Calculated properties

Q: What does HSE06+D3(BJ) give for BiSb3S2Se2Te2 (space group Cm) (remark: doubtful: it includes the strain energy of another functional's geometry)?
A: The energy of mixing ΔE_mix (reference states: Sb₂SSeTe and Bi₂SSeTe, both in space group C2/m) is -3.034 meV per atom.